First-principles data

crystal, space group, system, method, remark, result
amorphous HfO₂ surface bearing 6.7 OH groups per nm², -, "reaction Hhfac → hfac* + H* (by O-H scission; Hhfac = hexafluoroacetylacetone (enol)), 1.19 nm² supercell, gas pressure 10 Pa", transition-state theory on ωB97M-V//r²SCAN+rVV10, "r2SCAN+rVV10 missed its lab check on sticking probabilities; no saddle was found; one patch of a glass that a learned potential made; the product can fall back, so it assumes a further step that takes 1 s", "log₁₀ of the net reaction rate per surface site (s⁻¹) at 150 °C, side reactions ignored 4.2; log₁₀ of the net reaction rate per surface site (s⁻¹) at 250 °C, side reactions ignored 2.2; log₁₀ of the net reaction rate per surface site (s⁻¹) at 350 °C, side reactions ignored -0.5; log₁₀ of the net reaction rate per surface site (s⁻¹) at 450 °C, side reactions ignored -2.4"
bixbyite indium(III) oxide, No. 206, "F_O–Vac_In pair, charge -1, spin 1/2, on the In site with 6 O at a mean 2.19 Å, about C1 symmetry, nucleus: In with 6 O at 2.05 to 2.28 Å, 2.28 Å from the atom with the most spin", HSE, this charge is never the stable one; the isotropic part lacks core polarization, indium-115 isotropic HFC constant -55.2 MHz; ¹¹⁵In dipolar hyperfine coupling T (A∥ = A_iso + 2T) -2.14 MHz
"interstitial Ni solute atom in hydrogen-containing amorphous silicon nitride (SiN:H, 20% H)", -, "in charge state +1, mean value across supercells", r²SCAN+rVV10 on r²SCAN geometries, not checked against measurements; the glass is a bond-switching model, diffusion barrier for 10 Å of travel starting at the global-minimum site 1.56 eV
interstitial Na in amorphous ZrO₂, -, "q = +1, midgap Fermi level, mean over the most stable site in each supercell", r²SCAN+rVV10 on r²SCAN geometries, not checked against measurements; a learned potential made the glass, incorporation energy with respect to bulk Na -2.46 eV; solution energy (atomic Na reference) -3.60 eV
free pair of neutral boron and gold atoms, -, "Φ = V/VC, with VC the bare-nucleus Coulomb repulsion, lowest electronic state found", scalar-relativistic r²SCAN, not checked against measurements, screening function χ at an internuclear separation of 0.5 Å 0.0556; screening function χ at an internuclear separation of 0.6 Å 0.0381; screening function χ at an internuclear separation of 0.7 Å 0.0260; screening function χ at an internuclear separation of 0.8 Å 0.0173; screening function χ at an internuclear separation of 0.9 Å 0.0113; screening function χ at an internuclear separation of 1 Å 0.00735
amorphous InGaZnO4, -, "O atom (bonded to 2 In, 1 Ga and 1 Zn; 2.80 Å from the defect) at interstitial H (charge +1; as a hydroxyl; nearest metals Zn at 2.5 Å, Ga at 2.5 Å, In at 2.6 Å, Zn at 2.6 Å and In at 2.9 Å)", r²SCAN, such values missed their lab check; a learned potential made the glass; includes a lasting rearrangement of the glass, ¹⁷O NMR quadrupolar coupling parameter C_Q 1.89 MHz; quadrupolar asymmetry parameter ηQ 0.70
inner-sphere complexation of [VO(H₂O)₅]²⁺ with F⁻ in water to give [VOF(H₂O)₄]⁺ and H₂O, -, -, ωB97M-V/SMD//B3LYP-D4 with no outer waters, this method missed its lab check; the method's mean absolute error on like measurements is 8.1 log units, log K for binding at 25 °C 22.0; standard Gibbs free energy of reaction at 25 °C -125.8 kJ mol⁻¹
transition state of the gas-phase reaction Mo(CO)5 + Si(NH2)4 → MoH(NHSi(NH2)3)(CO)5, -, singlet path; second reactant: a molecular model of an amino group; surface modeled: silicon nitride, ωB97X-D3(BJ), -, magnitude of ν_imag 1019 cm⁻¹; C–H bond length (additional bond between the reactants) 1.75 Å; C-H Mayer bond order (extra bond between the reactants) 0.18; overall charge on the first reactant's atoms by Hirshfeld (stockholder) partitioning 0.19 e
N on O's site in amorphous In-Ga-Zn oxide (In:Ga:Zn = 1:4:1), -, "mean over 3 sites with 1 In + 2 Ga around the defect's anion, Fermi level at the conduction band minimum, against ½N2 and ½O2", HSE, "a learned potential made the glass; not checked against measurements, and a related check on crystals missed; a single hole may be bound too weakly", formation energy in charge state 0 4.51 eV
Si2ON2, Cmc21, interstitial Cl, HSE, a lower state may be missing; this method missed its lab check, upper limit of the stable charge-state range 1 e; lowest thermodynamically stable charge state -1 e
N in place of one Ni atom 0.2 Å below the Al/Ni-terminated NiAl(110) surface, -, N relaxes off the site, rev-vdW-DF2, this method missed its lab check on pure metals, formation energy of substitutional N on the Ni site relative to NH₃(g) − 3/2 H₂(g) and ferromagnetic Ni(s) 1.29 eV; segregation energy relative to the equivalent site 4.2 Å below the surface (negative if this site is favored) -0.78 eV
polar orthorhombic zirconium dioxide, -, point defect Mgᵢ, DD-RSH-CAM, the carriers may be the host's own; a lower state may be missing; this method missed its lab check, ε(2+/0) − Ev 5.40 eV; Ec − ε(2+/0) 1.07 eV
amorphous Al₂O₃ surface bearing 7.2 OH groups per nm², -, "MoO2Br2 adsorbed on a full inhibitor layer of acetylacetone (enol) (bound by Hacac + OH* → C5H7O2* + H2O; 3.6 per nm²), less one molecule per cell,, 1.11 nm² supercell, gas pressure 10 Pa", transition-state theory on ωB97M-V//r²SCAN+rVV10, not checked against measurements; one patch of a glass that a learned potential made; the slab has a lower form; with estimated vibrations, "log10 of the equilibrium fractional coverage by the intact molecule at 400 °C, ignoring reactions -4.8"
"Si(100)-(2×1), with one H on each dimer atom", -, "band of the antisymmetric deformation of CH3 bonded to O (3 modes per cell) at the reacting site after the step Si-H* + Si(nPr)(OMe)3 → Si-Si(nPr)(OMe)2* + MeOH, 1.2 nm² cell", r²SCAN+rVV10, the product may have lower forms, harmonic band position averaged over modes with intensities as weights 1483 cm⁻¹; harmonic wavenumber after deuteration (H → D) 1069 cm⁻¹
a Ga dangling bond (backed by three N) near the interface of SiO2 on the polar faces of Al0.25Ga0.75N, -, "0.6 Å into the Al0.25Ga0.75N from interface 1, the metal face, (0001), of Al0.25Ga0.75N against SiO2", HSE, one site in one model; one charge is only metastable; this method failed its lab check on Si and SiC; includes rebonding, "vertical transition level relative to the valence band maximum of Al₀.₂₅Ga₀.₇₅N, q = -1 → 0 2.52 eV; E_rel (q: -1 → 0, after the vertical transition) 1.22 eV; ΔQ between the relaxed geometries of charge states 0 and -1 7.8 amu^½ Å"
the reaction (EtCp)* → cyclo[C(CHCH3)CHCHCHCH]* + H* on Ru(0001), -, -, RPBE//rev-vdW-DF2, -, Ea from the adsorbed reactant 0.24 eV